Calculated properties

Al₂AuTi₃(100) slab (Cmmm, #65), slab thickness = 5.8 Å | GGA-PBEsol | surface energy γ: 1.9 J/m^2
WNbTa₂C₂(112̄0) slab (P3m1, #156), slab thickness = 9.3 Å | HSE (remark: doubtful: it includes the strain energy of another functional's geometry) | surface energy γ: 3.8 J/m^2
Pd₃Co₅(112̄0) slab (R3m, #160), slab thickness = 6.5 Å | r²SCAN | surface energy γ: 1.9 J/m^2
AgIn2AsSe2 (I-4m2), (100) surface, 6.4 Å film | GAM | surface energy γ: 0.4 J/m^2
V₃PO₇(112̄0) slab (R3m, #160), slab thickness = 8.0 Å | GGA-PBEsol | surface energy γ: 1.4 J/m^2
InP(100) slab (P4₂/mnm, #136), slab thickness = 7.2 Å | HSE | surface energy γ: 0.4 J/m^2; vs measured: InP (F-43m): surface energy 0.86 J/m² (single crystal, (110) face, indentation bend fracture)
MoW₆(001) slab (I4/mmm, #139), slab thickness = 11.0 Å | HSE (remark: doubtful: it includes the strain energy of another functional's geometry) | surface energy γ: 4.6 J/m^2
CuAsTe₃(110) slab (Cmc2₁, #36), slab thickness = 12.4 Å | r2SCAN+D4+SOC (remark: doubtful: it includes the strain energy of another functional's geometry) | surface energy γ: 0.3 J/m^2
NbScO₄(010) slab (C2/c, #15), slab thickness = 15.7 Å | WC (remark: doubtful: it includes the strain energy of another functional's geometry) | surface energy γ: 1.3 J/m^2
ZnGaInO₄(112̄0) slab (R3m, #160), slab thickness = 8.3 Å | SevenNet-l3i5 (machine-learned potential) | surface energy γ: 1.0 J/m^2
LiAuH2 (R-3m), (11-20) surface, 11.0 Å film | HSE | surface energy γ: 0.3 J/m^2
Al₃Ga₇(110) slab (C2/m, #12), slab thickness = 15.3 Å | r²SCAN | surface energy γ: 0.6 J/m^2
In₂PdZr(110) slab (P4/mmm, #123), slab thickness = 9.1 Å | r2SCAN+D3(BJ) | surface energy γ: 1.5 J/m^2
WNb(001) slab (P4/nmm, #129), slab thickness = 19.4 Å | HSE (remark: doubtful: it includes the strain energy of another functional's geometry) | surface energy γ: 3.1 J/m^2
TiTa₄C₅(010) slab (Immm, #71), slab thickness = 4.4 Å | GGA-PBEsol | surface energy γ: 2.1 J/m^2
Ti5Ru4Cu (P4/m), (110) surface, 14.4 Å film | r2SCAN+SOC (remark: doubtful: it includes the strain energy of another functional's geometry) | surface energy γ: 2.9 J/m^2
PtMo₂Ti₃(110) slab (P4/mmm, #123), slab thickness = 6.7 Å | r2SCAN+SOC (remark: doubtful: it includes the strain energy of another functional's geometry) | surface energy γ: 2.3 J/m^2
SrN(001) slab (C2/m, #12), slab thickness = 13.3 Å | HISS (remark: doubtful: it includes the strain energy of another functional's geometry) | surface energy γ: 0.5 J/m^2
MnGe₂(100) slab (I4/mcm, #140), slab thickness = 11.7 Å | DFT-LDA (remark: doubtful: it includes the strain energy of another functional's geometry) | surface energy γ: 2.2 J/m^2
Sn₂ZrHfS₈(100) slab (I4̄m2, #119), slab thickness = 4.2 Å | r2SCAN+D3(BJ)-ATM | surface energy γ: 0.4 J/m^2
Bi₂SnBa(110) slab (Cmcm, #63), slab thickness = 9.0 Å | r²SCAN | surface energy γ: 0.5 J/m^2
Co₂Y₂Mg₃(100) slab (Cmmm, #65), slab thickness = 3.7 Å | PET-OMat-S (machine-learned potential) | surface energy γ: 1.1 J/m^2
CeCs₂Cl₆(0001) slab (P3̄m1, #164), slab thickness = 6.0 Å | DFT-LDA (remark: doubtful: it includes the strain energy of another functional's geometry) | surface energy γ: 0.1 J/m^2
PtMgAs(110) slab (F4̄3m, #216), slab thickness = 12.8 Å | vdW-DF-cx (remark: doubtful: it includes the strain energy of another functional's geometry) | surface energy γ: 1.1 J/m^2
Al₄CuCo₃(110) slab (P2/m, #10), slab thickness = 6.9 Å | MACE-MPA-0 (machine-learned potential) | surface energy γ: 1.8 J/m^2
PdRb₂F₆(111) slab (Fm3̄m, #225), slab thickness = 9.9 Å | PET-MAD-S 1.6 (machine-learned potential) | surface energy γ: 0.1 J/m^2
NiAs-type MgSe(112̄0) slab, slab thickness = 11.5 Å | r²SCAN | surface energy γ: 0.6 J/m^2
La2YSb2 (P4/mbm), (100) surface, 12.5 Å film | PET-OMat-S (machine-learned potential) | surface energy γ: 1.0 J/m^2
Hg₂Cd₂MgTe₅(100) slab (Imm2, #44), slab thickness = 9.2 Å | vdW-DF-C09 (remark: doubtful: it includes the strain energy of another functional's geometry) | surface energy γ: 0.4 J/m^2
MgSrBa₂(110) slab (P4mm, #99), slab thickness = 12.0 Å | MACE-MPA-0 (machine-learned potential) | surface energy γ: 0.3 J/m^2
Fe₃Cr₅(010) slab (Cmmm, #65), slab thickness = 3.9 Å | r²SCAN (remark: doubtful: the reference from which the result counts may be unsound) | surface energy γ: 3.0 J/m^2
SnNi₂Y₂(010) slab (Immm, #71), slab thickness = 5.6 Å | GGA-PBEsol | surface energy γ: 1.4 J/m^2